cubic In2O3, S_O, charge state 0, C1 symmetry by HSE06 at r²SCAN's lattice => average S–In bond length over 3 bonds to the defect S 2.399 Å